{"compound": "Ba₂RuCuN", "space_group": "P4/mmm", "method": "r²SCAN+rVV10", "interband imaginary permittivity ε″ at 0.5 eV": 1.1, "interband imaginary permittivity ε″ at 0.75 eV": 9.5, "interband imaginary permittivity ε″ at 1 eV": 17, "interband imaginary permittivity ε″ at 1.25 eV": 20, "interband imaginary permittivity ε″ at 1.5 eV": 22, "interband imaginary permittivity ε″ at 2 eV": 11}
{"compound": "CoNbTe5", "space_group": "Cmcm", "method": "r²SCAN+rVV10", "interband imaginary permittivity ε″ at 0.5 eV": 34, "interband imaginary permittivity ε″ at 0.75 eV": 23, "interband imaginary permittivity ε″ at 1 eV": 22, "interband imaginary permittivity ε″ at 1.25 eV": 17, "interband imaginary permittivity ε″ at 1.5 eV": 14, "interband imaginary permittivity ε″ at 2 eV": 15}
{"compound": "CoNiGa2", "space_group": "Cmcm", "method": "r2SCAN", "interband imaginary permittivity ε″ at 0.5 eV": 13, "interband imaginary permittivity ε″ at 0.75 eV": 13, "interband imaginary permittivity ε″ at 1 eV": 14, "interband imaginary permittivity ε″ at 1.25 eV": 14, "interband imaginary permittivity ε″ at 1.5 eV": 12, "interband imaginary permittivity ε″ at 2 eV": 10}
{"compound": "YGaSi", "space_group": "P6₃/mmc", "method": "r2SCAN", "interband imaginary permittivity ε″ at 3 eV": 13, "interband imaginary permittivity ε″ at 5 eV": 9.6}
{"compound": "La₄SnSeS₂", "space_group": "P2/m", "method": "r²SCAN+rVV10", "interband imaginary permittivity ε″ at 3 eV": 6.1, "interband imaginary permittivity ε″ at 5 eV": 6.1}
{"compound": "MgPdSn", "space_group": "Pnma", "method": "r2SCAN", "interband imaginary permittivity ε″ at 3 eV": 12, "interband imaginary permittivity ε″ at 5 eV": 5.5}
{"compound": "Sc5Rh6Ga", "space_group": "Immm", "method": "r2SCAN", "interband imaginary permittivity ε″ at 0.5 eV": 98, "interband imaginary permittivity ε″ at 0.75 eV": 61, "interband imaginary permittivity ε″ at 1 eV": 49, "interband imaginary permittivity ε″ at 1.25 eV": 31, "interband imaginary permittivity ε″ at 1.5 eV": 21, "interband imaginary permittivity ε″ at 2 eV": 12}
{"compound": "La₂Ni₂Ag₃", "space_group": "C2/m", "method": "r2SCAN", "interband imaginary permittivity ε″ at 0.5 eV": 59, "interband imaginary permittivity ε″ at 0.75 eV": 41, "interband imaginary permittivity ε″ at 1 eV": 29, "interband imaginary permittivity ε″ at 1.25 eV": 26, "interband imaginary permittivity ε″ at 1.5 eV": 24, "interband imaginary permittivity ε″ at 2 eV": 21}